DFT results

When the (100) surface of KAg2VO4 (I-42m) (11.6 Å film) is calculated with DFT-PBEsol, the surface energy is 0.3 J/m².

We ran DFT-r2SCAN on the (100) facet of tetragonal MgPd$_{5}$Zn$_{2}$ (I4/mmm) (t$_{film}$ = 6.1 Å) and found that its surface energy is 1.5 J/m².

We ran PET-OMat-S (machine-learned potential) on the (100) surface of V5Cr (Cmmm) (4.1 Å film) and found that its surface energy is 2.5 J/m².

We ran HISS on the (11$\bar{2}$0) facet of hexagonal AsC$_{2}$InV$_{4}$ (P$\bar{6}$m2) (t$_{film}$ = 6.0 Å) (remark: doubtful: it includes the strain energy of another functional's geometry) and found that its surface energy is 2.4 J/m².

We ran SevenNet-l3i5 (machine-learned potential) on the (110) facet of tetragonal CN$_{4}$VZr$_{4}$ (I4mm) (t$_{film}$ = 9.0 Å) and found that its surface energy is 1.1 J/m².

We ran DFT-r2SCAN on the (11-20) surface of BaMoF6 (R-3) (15.9 Å film) and found that its surface energy is 0.2 J/m².

When the (11$\bar{2}$0) facet of trigonal Au$_{2}$SrYZn$_{2}$ (P$\bar{3}$m1) (t$_{film}$ = 4.5 Å) is calculated with DFT-HSE06 (remark: doubtful: it includes the strain energy of another functional's geometry), the surface energy is 1.0 J/m².

When the (11$\bar{2}$0) facet of rhombohedral CGePb$_{2}$ (R3m) (t$_{film}$ = 4.0 Å) is calculated with PET-OMat-S (machine-learned potential), the surface energy is 0.4 J/m².

We ran DFT-r2SCAN on the (010) surface of BaTa2O6 (C2/m) (7.8 Å film) and found that its surface energy is 0.8 J/m².

When the (001) facet of cubic IrSiSr (P2$_{1}$3) (t$_{film}$ = 9.7 Å) is calculated with DFT-PBEsol, the surface energy is 1.0 J/m².

When the (10$\bar{1}$0) facet of rhombohedral AuBaO$_{2}$ (R$\bar{3}$m) (t$_{film}$ = 10.9 Å) is calculated with DFT-PBEsol, the surface energy is 0.6 J/m².

When the (10$\bar{1}$0) facet of hexagonal CSbTi$_{2}$ (P6$_{3}$/mmc) (t$_{film}$ = 13.9 Å) is calculated with MACE-MPA-0 (machine-learned potential), the surface energy is 1.9 J/m².

We ran DFT-r2SCAN on the (100) facet of tetragonal B$_{3}$N$_{2}$P (I$\bar{4}$m2) (t$_{film}$ = 8.3 Å) and found that its surface energy is 1.1 J/m².

When the (110) facet of tetragonal Fe$_{5}$MnNi$_{4}$ (P4mm) (t$_{film}$ = 6.9 Å) is calculated with DFT-PBEsol, the surface energy is 2.8 J/m².

We ran DFT-PBEsol on the (100) surface of TbIrSi3 (I4mm) (8.3 Å film) and found that its surface energy is 1.5 J/m².

We ran HSE12s on the (001) facet of orthorhombic SiTaV (Pnma) (t$_{film}$ = 7.8 Å) (remark: doubtful: it includes the strain energy of another functional's geometry) and found that its surface energy is 3.2 J/m².

We ran rev-vdW-DF2 on the (111) facet of cubic F$_{6}$PdRb$_{2}$ (Fm$\bar{3}$m) (t$_{film}$ = 9.9 Å) (remark: doubtful: it includes the strain energy of another functional's geometry) and found that its surface energy is 0.2 J/m².

We ran DFT-r2SCAN on the (101) facet of tetragonal N$_{2}$OZr$_{2}$ (I4/mmm) (t$_{film}$ = 11.3 Å) and found that its surface energy is 1.1 J/m².

When the (11$\bar{2}$0) facet of hexagonal AsPd$_{2}$Te (P$\bar{6}$m2) (t$_{film}$ = 7.9 Å) is calculated with DFT-PBEsol, the surface energy is 0.7 J/m².

We ran DFT-HSE06 on the (101) facet of tetragonal Hf$_{5}$MoRu$_{4}$ (P4/mmm) (t$_{film}$ = 12.6 Å) (remark: doubtful: it includes the strain energy of another functional's geometry) and found that its surface energy is 2.9 J/m².

We ran mBEEF on the (110) facet of tetragonal In$_{4}$Ti$_{5}$ (I4/mmm) (t$_{film}$ = 21.4 Å) (remark: doubtful: it includes the strain energy of another functional's geometry) and found that its surface energy is 1.6 J/m².

When the (010) surface of Sr2Cu2HfSe5 (C2/m) (6.0 Å film) is calculated with rev-vdW-DF2 (remark: doubtful: it includes the strain energy of another functional's geometry), the surface energy is 0.8 J/m².

When the (001) facet of orthorhombic AsTi$_{2}$ (Pnma) (t$_{film}$ = 4.1 Å) is calculated with PET-MAD-S 1.6 (machine-learned potential), the surface energy is 2.0 J/m².

We ran BEEF-vdW on the (100) facet of monoclinic AuLaO$_{3}$ (P2$_{1}$/m) (t$_{film}$ = 15.3 Å) (remark: doubtful: it includes the strain energy of another functional's geometry) and found that its surface energy is 0.7 J/m².

We ran DFT-HSE06 on the (10-10) surface of Sc2Au3In (P-3m1) (4.1 Å film) (remark: doubtful: it includes the strain energy of another functional's geometry) and found that its surface energy is 1.2 J/m².

We ran DFT-HSE06 on the (11-20) surface of LiYbPb (P-6m2) (9.7 Å film) (remark: doubtful: it includes the strain energy of another functional's geometry) and found that its surface energy is 0.8 J/m².

When the (010) facet of monoclinic Bi$_{2}$ClInS$_{4}$ (C2/m) (t$_{film}$ = 3.9 Å) is calculated with r2SCAN+rVV10 (remark: doubtful: it includes the strain energy of another functional's geometry), the surface energy is 0.3 J/m².

We ran r2SCAN+SOC on the (11$\bar{2}$0) facet of rhombohedral AlHRbSb (R3m) (t$_{film}$ = 13.1 Å) (remark: doubtful: it includes the strain energy of another functional's geometry) and found that its surface energy is 0.4 J/m².

When the (001) facet of monoclinic KNO$_{2}$ (P2$_{1}$/c) (t$_{film}$ = 6.7 Å) is calculated with DFT-r2SCAN, the surface energy is 0.1 J/m².

When the (100) facet of tetragonal AgAl$_{3}$ (P4/nmm) (t$_{film}$ = 5.7 Å) is calculated with DFT (LDA) (remark: doubtful: it includes the strain energy of another functional's geometry), the surface energy is 1.0 J/m².

When the (110) surface of Cs2CrF6 (Fm-3m) (6.3 Å film) is calculated with BLYP, the surface energy is 0.1 J/m².

We ran BLYP on the (10$\bar{1}$0) facet of hexagonal AlFe$_{3}$ (P6$_{3}$/mmc) (t$_{film}$ = 8.8 Å) (remark: doubtful: it includes the strain energy of another functional's geometry) and found that its surface energy is 1.3 J/m².